Simulation summary

PBE+U run on perovskite dysprosium orthochromite finished: formation energy from the elements = -3.23 eV/atom
optB88-vdW run on TaIrSi in Pnma finished: formation energy from the elements = -0.73 eV/atom
vdW-DF-C09 run on CeMg2Si2-type BaPd2As2 finished: formation energy from the elements = -0.78 eV/atom
DFT (PBE) run on ordered InSb0.25P0.75 in P-43m finished: formation energy from the elements = -0.16 eV/atom
SevenNet-0+D3(BJ) (machine-learned potential) run on calomel (mercury monochloride) finished: formation energy from the elements = -0.66 eV/atom; vs experimental value: formation enthalpy -264.9 kJ/mol for Hg2Cl2 (calomel, tetragonal, 298 K)
DFT-LDA run on AuTlCl4 in C2/m (remark: doubtful: it includes the strain energy of another functional's geometry) finished: formation energy from the elements = -0.71 eV/atom
PET-OMat-S (machine-learned potential) run on W2SSe3 in P3m1 (remark: doubtful: it includes the strain energy of another functional's geometry) finished: formation energy from the elements = -0.59 eV/atom
DFT (PBE) run on SbBP2 in P3m1 finished: formation energy from the elements = 0.21 eV/atom
DFT (PBE) run on Y3CCl5 in P-62m (remark: doubtful: it includes the strain energy of another functional's geometry) finished: formation energy from the elements = -1.20 eV/atom
MACE-MPA-0 (machine-learned potential) run on cubic calcium metastannate finished: formation energy from the elements = -2.23 eV/atom
DFT (PBEsol) run on CsSc2P2 in I4/mmm finished: formation energy from the elements = -0.99 eV/atom
MACE-MPA-0 (machine-learned potential) run on Sr2ZrSnO6 in P4/mmm finished: formation energy from the elements = -2.85 eV/atom
DFT-LDA run on Ga5P3AsSb in Cm (remark: doubtful: it includes the strain energy of another functional's geometry) finished: formation energy from the elements = -0.28 eV/atom
PBE+D3(BJ) run on Cu2HN in R3m finished: formation energy from the elements = 0.59 eV/atom
r²SCAN+rVV10 run on Ge2Si9C in P3m1 (remark: doubtful: it includes the strain energy of another functional's geometry) finished: formation energy from the elements = 0.18 eV/atom
DFT (PBEsol) run on Fe2Co2Ni in I4mm finished: formation energy from the elements = 0.07 eV/atom